DFT results

- TiNb2Si2 (P4/mbm), Ge substituting for Si, 1 in 12: HSEsol density of states within about 0.4 eV of the Fermi level 0.237 states/eV per atom
- CoGe₂Ir₂PtSi₆ (Pm, monoclinic): HSE06 density of states within about 0.4 eV of the Fermi level 0.224 states/eV per atom, energy of mixing from CoIrGeSi3 and PtIrGeSi3 in the R3m structure 11.25 meV/atom
- Pd3Al (P4/mbm), neutral Al vacancy, 32-atom cell: HSEsol density of states within about 0.4 eV of the Fermi level 0.433 states/eV per atom
- Nb3MoN4 (P-6m2): r²SCAN+SOC density of states within about 0.4 eV of the Fermi level 0.318 states/eV per atom
- AuPtSc (I4mm, tetragonal), substitutional Ti impurity at the Sc site, Ti doping level: 20%: WC density of states within about 0.4 eV of the Fermi level 0.470 states/eV per atom
- LaPt₂Zn₂ (I4/mmm, tetragonal), substitutional Au impurity at the Zn site, 1 out of 10: vdW-DF3-opt1 density of states within about 0.4 eV of the Fermi level 0.454 states/eV per atom
- monoclinic P₂W, neutral Cu interstitial, 36 atoms per supercell: mBEEF (remark: doubtful: the average over energy may be far from the value at the Fermi level itself, and can even change the other way) density of states within about 0.4 eV of the Fermi level 0.274 states/eV per atom
- AgSr₂Zn (P4/mmm, tetragonal): r²SCAN+SOC density of states within about 0.4 eV of the Fermi level 0.718 states/eV per atom
- Mo₂Te₈TiW (P-6m2, hexagonal), neutral W-site vacancy, 48 atoms per supercell: rev-vdW-DF2 density of states within about 0.4 eV of the Fermi level 0.400 states/eV per atom
- Pd₃Sb₂ (Ibam, orthorhombic), neutral Sb-site vacancy, 30 atoms per supercell: HSEsol density of states within about 0.4 eV of the Fermi level 0.338 states/eV per atom
- Zr3Ge2 (P4/mbm), neutral Zr vacancy (6-fold site), 30-atom cell: v2-sregTM density of states within about 0.4 eV of the Fermi level 0.726 states/eV per atom
- S₈Zr₅ (C2/m, monoclinic), neutral Zr-site vacancy (site 2 of 3), 26 atoms per supercell: WC density of states within about 0.4 eV of the Fermi level 0.337 states/eV per atom
- IrNbTa₂ (P4₂/mmc, tetragonal), neutral Nb-site vacancy, 32 atoms per supercell: r2SCAN density of states within about 0.4 eV of the Fermi level 0.602 states/eV per atom
- CuSbSn (P3m1, trigonal), neutral Sn-site vacancy, 27 atoms per supercell: HSE06 density of states within about 0.4 eV of the Fermi level 0.305 states/eV per atom
- Pd₉Sc₂Te (P4/mmm, tetragonal), substitutional Se impurity at the Te site, 1 out of 4: r2SCAN density of states within about 0.4 eV of the Fermi level 0.541 states/eV per atom
- FePtSn₆Sr₂ (Amm2, orthorhombic): LDA density of states within about 0.4 eV of the Fermi level 0.532 states/eV per atom
- Se₄V₅ (I4/m, tetragonal), substitutional Au impurity at the vanadium site (12-fold site), 1 out of 15: HSE06 density of states within about 0.4 eV of the Fermi level 0.470 states/eV per atom
- CoTa₂Ti₂ (I4/mmm, tetragonal), neutral Ti antisite on the Co site, 25 atoms per supercell: BEEF-vdW (remark: doubtful: the average over energy may be far from the value at the Fermi level itself, and can even change the other way) density of states within about 0.4 eV of the Fermi level 1.157 states/eV per atom
- C₂HfTi₃ (P-3m1, trigonal), substitutional Mn impurity at the Hf site, Mn doping level: 16.7%: PBEsol density of states within about 0.4 eV of the Fermi level 0.840 states/eV per atom, spin polarisation near the Fermi level -0.69 %, net spin moment of the cell 2.402 μB, largest spin moment on one atom 1.610 μB
- Ag2ZnF5 (Cc), Hg substituting for Zn, 1 in 4: GAM (remark: doubtful: the average over energy may be far from the value at the Fermi level itself, and can even change the other way) density of states within about 0.4 eV of the Fermi level 0.457 states/eV per atom
- NiO₈V₃ (C2, monoclinic), neutral Ni antisite on the vanadium site (site 1 of 2), 24 atoms per supercell: r2SCAN density of states within about 0.4 eV of the Fermi level 0.199 states/eV per atom, spin polarisation near the Fermi level -99.47 %, net spin moment of the cell 7.001 μB, largest spin moment on one atom 1.893 μB
- WMo3C4 (Pmn21), neutral C vacancy (next to 4 Mo and 2 W), 32-atom cell: rev-vdW-DF2 density of states within about 0.4 eV of the Fermi level 0.291 states/eV per atom
- CaFePN (P4/nmm), Zr substituting for Ca, 1 in 8: optB88-vdW density of states within about 0.4 eV of the Fermi level 0.440 states/eV per atom
- La₈Pd₅Pt (I-4, tetragonal): optB88-vdW density of states within about 0.4 eV of the Fermi level 1.003 states/eV per atom